First-principles data

Compound, Space group, System, Functional, Remark, Result
tetragonal Ir8Nb, I4/mmm, "(110) surface plane, 11.6 Å thin film", r2SCAN+SOC, -, average DOS within approximately ±0.2 eV of the Fermi level 1.032 states/eV per atom
HfNbCSn, -, "(10-10) film, approximately 8 Å thick, with Pb on the outermost Sn sites", DFT (PBEsol), -, average DOS within approximately ±0.2 eV of the Fermi level 0.729 states/eV per atom
orthorhombic TiScGe4, Amm2, "(010) surface plane, 7.5 Å thin film", r2SCAN meta-GGA, -, average DOS within approximately ±0.2 eV of the Fermi level 0.620 states/eV per atom
tetragonal Ga2ZnCuLa, I-4m2, "(100) surface plane, 4.3 Å thin film", HSE06 hybrid DFT, -, average DOS within approximately ±0.2 eV of the Fermi level 0.714 states/eV per atom
MgSc4Ag, -, "(101) film, about 13 Å thick", vdW-DF-C09, -, average DOS within approximately ±0.2 eV of the Fermi level 1.718 states/eV per atom
rhombohedral InScO, R-3m, "(10-11) surface plane, 11.8 Å thin film", HSE06 hybrid DFT, doubtful, average DOS within approximately ±0.2 eV of the Fermi level 0.198 states/eV per atom
monoclinic TiZrN, C2/m, "(010) surface plane, 6.3 Å thin film", r2SCAN+rVV10, -, average DOS within approximately ±0.2 eV of the Fermi level 0.839 states/eV per atom
trigonal CuPd2Sc3, P-3m1, "(10-10) surface plane, 4.0 Å thin film", HSE06 hybrid DFT, -, average DOS within approximately ±0.2 eV of the Fermi level 0.583 states/eV per atom
Pd5Se2, C2/c, "(001) surface, 8.2 Å film", mBEEF, -, average DOS within approximately ±0.2 eV of the Fermi level 0.576 states/eV per atom
Zn6Ir3Mg2, -, "(100) film, slab thickness of about 9 Å, indexed in the ordered cell, Mg atoms nearest the surface replaced with Ca", r2SCAN meta-GGA, -, average DOS within approximately ±0.2 eV of the Fermi level 0.509 states/eV per atom
tetragonal CaSrBa2, P4mm, -, WC, -, average DOS within approximately ±0.2 eV of the Fermi level 1.091 states/eV per atom; mean Fermi velocity ⟨vF⟩ 2.539 10⁵ m/s
CoPd2, C2/m, "(001) surface, 17.8 Å film", vdW-DF2, -, average DOS within approximately ±0.2 eV of the Fermi level 0.972 states/eV per atom; degree of spin polarisation around EF -74.86 %; maximum local spin moment 1.974 μB
monoclinic Nb5Ta6, C2/m, "(100) surface plane, 17.6 Å thin film", r2SCAN+rVV10, -, average DOS within approximately ±0.2 eV of the Fermi level 1.219 states/eV per atom
tetragonal Rh5Ir4, I4/mmm, "(100) surface plane, 8.1 Å thin film", r2SCAN meta-GGA, -, average DOS within approximately ±0.2 eV of the Fermi level 1.319 states/eV per atom
orthorhombic WYC2, Pnma, "(110) surface plane, 7.2 Å thin film", DFT (PBEsol), -, average DOS within approximately ±0.2 eV of the Fermi level 0.434 states/eV per atom
tetragonal MoWTa, I4mm, "(100) surface plane, 12.7 Å thin film", DFT-LDA, -, average DOS within approximately ±0.2 eV of the Fermi level 0.821 states/eV per atom
orthorhombic WTa5, Cmmm, -, r2SCAN meta-GGA, -, average DOS within approximately ±0.2 eV of the Fermi level 1.062 states/eV per atom
tetragonal NbTi2CN2, I4mm, "(110) surface plane, 6.4 Å thin film", HSE06 hybrid DFT, doubtful, average DOS within approximately ±0.2 eV of the Fermi level 0.286 states/eV per atom
hexagonal InZr4GeN2, P-6m2, "(11-20) surface plane, 6.5 Å thin film", r2SCAN meta-GGA, -, average DOS within approximately ±0.2 eV of the Fermi level 0.521 states/eV per atom
Zr2ZnAl, -, "(100) film, about 11 Å thick ({110} on the underlying tetragonal axes), with In for the outermost Al", AM05, -, average DOS within approximately ±0.2 eV of the Fermi level 0.915 states/eV per atom
tetragonal TaZr4N4, I4/m, "(001) surface plane, 9.2 Å thin film", optPBE-vdW, -, average DOS within approximately ±0.2 eV of the Fermi level 0.370 states/eV per atom
Al5IrFe4, -, "(110) film, approximately 8 Å thick, with Ga on the outermost Al sites", r2SCAN meta-GGA, -, average DOS within approximately ±0.2 eV of the Fermi level 0.501 states/eV per atom; degree of spin polarisation around EF -27.00 %; maximum local spin moment 2.872 μB
tetragonal SnAs, I4mm, "(100) surface plane, 4.0 Å thin film", r2SCAN meta-GGA, -, average DOS within approximately ±0.2 eV of the Fermi level 1.114 states/eV per atom
tetragonal PtIr4V5, P4/mmm, "(110) surface plane, 7.7 Å thin film", r2SCAN meta-GGA, -, average DOS within approximately ±0.2 eV of the Fermi level 1.214 states/eV per atom